Simulation summary

Within hybrid DFT (HSE06), the Ba3Al2N4(100) surface (Pnna) (terminated by 2 Ba over 2 N and 2 N, from the bulk band edges) (remark: The ionisation energy lies outside the usual range, so it may be wrong) is found to have an E_vac − E_VBM of 1.4 eV.

A P–vacancy defect pair (P_{Si}–V_{Hf}) in HfSiO4 (I4_1/amd) was studied in PBE0 (remark: the host may rearrange around P_Si–v_Hf(+1); P_Si–v_Hf can rearrange into a lower defect), where its E_b for P_{Si} (q = +1) + V_{Hf} (q = 0) ⇌ (P_{Si}-V_{Hf}) (q = +1) (energy released on pairing) equals 0.56 eV.

the Ca3WO6(21-34) surface (R-3) (terminated by Ca over CaO3) was studied in DFT (r2SCAN), where its γ_surf equals 1.1 J/m².

Within DFT (r2SCAN), the half-Heusler HfPdSn(110) surface (F-43m) (terminated by HfPdSn over HfPdSn, from the bulk band edges) is found to have an E_vac − E_VBM of 4.5 eV.

Within DFT (r2SCAN), the DyCuGe(10-10) surface (P6_3mc) (terminated by half a plane of Dy over CuGe) is found to have a mean of the two principal surface stresses (tension positive) of -0.4 N/m.

Within hybrid DFT (HSE06), the (10-12) surface of AgScSe2 (P-3m1) (ending in Se over AgSc, from the bulk band edges) is found to have an E_vac − E_VBM of 5.7 eV.

Ge vacancy in K2NiF4-type Ca2GeO4 (I4/mmm) (in the growth that favours it most) was studied in r²SCAN with HSE06 band edges, where its E_form (E_F at midgap) equals 1.97 eV.

B on the Si site in Fe3Al2Si3 (P-1) (Wyckoff position 2i (0.28, 0.04, 0.53), at the chemical potential limit that most favours the defect) was studied in r²SCAN with HSE06 band edges (remark: further charges may be stable), where its formation energy at the VBM for charge state -1 equals 1.13 eV.

A dilute Al solute in Y3Mg7Ru (P63/mmc) was studied in DFT (r2SCAN) (remark: it replaces Mg), where its dissolution enthalpy under solute-saturated conditions equals 0.61 eV and its ΔV on adding the solute equals -8.7 Å³ per solute atom.

Interstitial H in BaSr2AlO4F (I4/mcm) was studied in hybrid DFT (HSE06), where its charge-state transition level (+/-) referenced to the VBM equals 4.13 eV and its charge-state transition level (+/-) under the CBM equals 1.99 eV.

TaSbS4 (P2/m) was studied in r²SCAN+rVV10, where its exfoliation energy equals 16.7 meV Å⁻², its energy per atom required to isolate a layer from the bulk equals 65 meV per atom, its exfoliation energy relative to a lower-energy bulk stacking equals 18.4 meV Å⁻², its monolayer density of states at the Fermi level equals 0.19 per eV per atom and its VB–CB overlap (monolayer) equals 0.21 eV.

Within r²SCAN+rVV10, the (110) surface of Ag2ZnI4 (Pmn21) (ending in Zn over I) is found to have a perpendicular relaxation of the outermost zinc atoms away from the slab's central plane of -0.69 Å.